First-principles data

| Crystal | Space group | Case | Theory | Remark | Result | measured |
|---|---|---|---|---|---|---|
| LiPS3 | C2/m | neutral P-on-Li antisite, 30-atom cell | DFT-PBE | - | mean outward relaxation of the nearest neighbours around the defect 0.025 Å; largest displacement magnitude among host-lattice atoms 0.269 Å | - |
| Fe6PtPd | P4/mmm | Pb substituting for Pt, 1 in 4 | DFT-PBE | - | D(E) averaged from about 0.4 eV below to about 0.4 eV above EF 1.056 states/eV per atom; near-EF spin polarization -59.25 %; largest atomic spin magnetic moment 2.677 μ_B | - |
| ordered Hf₀.₅Zr₀.₅C | Pmmn, No. 59 | point defect V_Hf (q = 0), 32-atom cell, chemical potentials of the pure elements | PET-OMAD-S (machine-learned potential) | - | energy of formation 9.38 eV | - |
| Mn3Pt | P63/mmc | (0001) surface, 4.0 Å film | DFT (LDA) | doubtful | surface formation energy 3.02 J/m² | - |
| AlSb | F-43m | (110) surface, 4.4 Å film | DFT (r2SCAN) | - | electron affinity (EA) 3.65 eV | electron affinity 3.65 eV (single crystal, (110) face, photoelectric threshold minus gap) |
| Mo₂Se₁₂Ti₃W | P-62m, No. 189 | - | PET-OMat-S (machine-learned potential) | doubtful: it includes the strain energy of another functional's geometry | excess enthalpy over a mechanical mixture of P-6m2 TiMoSe₄ and P-6m2 TiWSe₄ 0.255 meV/atom | - |
| BeS₃SeZn₃ | R3m, No. 160 | - | DFT-PBEsol | - | unit-cell parameter a 3.746 Å; cell parameter along the c axis 36.88 Å; density ρ 4.228 g/cm³; nearest-neighbor distance averaged over all atoms 2.247 Å; separation of the closest pair of atoms 2.079 Å | - |
| ordered ZnSe₀.₅Te₀.₅(11-20) | R3m, No. 160 | 6.3 Å thick layer | DFT-PBE | - | computed direct band gap 1.732 eV | bulk ZnSe0.5Te0.5 (alloy, F-43m): band gap 2.3 eV |
| WMo | Cmmm | (100) surface, 7.9 Å film | DFT-PBEsol | - | nearest-neighbor distance averaged over all atoms 2.641 Å; height difference between the highest and lowest nuclei in the film 6.013 Å; separation of the closest pair of atoms 2.612 Å | - |
| AsRe₂S₇Sn₂ | Cm, No. 8 | dopants far apart | DFT (LDA) | - | D(E) averaged from about 0.4 eV below to about 0.4 eV above EF 0.299 states/eV per atom | - |
| RhSn | P2₁3, No. 198 | - | PW91 | doubtful | D(E) averaged from about 0.2 eV below to about 0.2 eV above EF 0.233 states/eV per atom | - |
| FeMn | - | (101)-oriented film, t_film ≈ 8 Å, surface ∥ parent {111}_cubic, outermost Mn → Pt | DFT-PBEsol | doubtful: the cells may be in different spin or electronic states, so their differences needn't come from the stated change | D(E) averaged from about 0.2 eV below to about 0.2 eV above EF 1.194 states/eV per atom | - |
| CrO₆Te | Pm, No. 6 | atomically thin sheet, 2 monolayers | DFT (r2SCAN) | doubtful | E_vac − E_VBM 7.52 eV | - |
| C₅Si₄Ta | P3m1, No. 156 | point defect P_Si (site 1 of 4), 1/16 substitution | DFT-PBEsol | doubtful: the average over energy may be far from the value at the Fermi level itself, and can even change the other way | D(E) averaged from about 0.4 eV below to about 0.4 eV above EF 0.211 states/eV per atom | - |
| SeS5 | C2 | - | PBE+D3(BJ) | - | cell volume per atom 23.8 Å3/atom | - |
| Sr2CrO4Cl | Pbcm | - | DFT-PBEsol | - | largest atomic spin magnetic moment 0.700 μ_B | - |
| ordered Pb₂Hf₀.₅Zr₀.₅SnO₆ | Amm2, No. 38 | - | DFT-PBEsol | doubtful: the cell and its end members may not have kept one structure | excess enthalpy over a mechanical mixture of Pmm2 Pb₂ZrSnO₆ and Pmm2 Pb₂HfSnO₆ 0.009 meV/atom | - |
| hexagonal BiNa₃(0001) | P6₃/mmc, No. 194 | 14.4 Å thick layer | SevenNet-l3i5 (machine-learned potential) | - | surface formation energy 0.20 J/m² | - |
| Al₂CuMg(0 0 1) | Cmcm, No. 63 | 14.2 Å thick layer | PET-MAD-S 1.6 (machine-learned potential) | - | surface formation energy 1.56 J/m² | - |
| CeIr₂Si₂ | P4/nmm, No. 129 | point defect V_Si (q = 0) (4-fold site), 30-atom supercell | DFT (LDA) | doubtful | total spin moment per cell 0.001 μ_B | - |
| molysite (Cl₃Fe) | R-3, No. 148 | atomically thin sheet, 3 monolayers | DFT (LDA) | not the ground state | E_vac − E_VBM 7.07 eV | - |
| ILi(1 1 0) | Fm-3m, No. 225 | 6.4 Å thick layer | DFT (r2SCAN) | - | surface formation energy 0.26 J/m² | - |
| KO₂Sb(0 0 1) | C2/c, No. 15 | 4.6 Å thick layer | DFT-PBEsol | - | nearest-neighbor distance averaged over all atoms 2.112 Å; height difference between the highest and lowest nuclei in the film 2.693 Å; separation of the closest pair of atoms 1.894 Å | - |
| LiNbO3-type ZnGeO3 | R3c | (11-20) surface, 7.5 Å film | DFT-PBEsol | - | computed direct band gap 1.225 eV | - |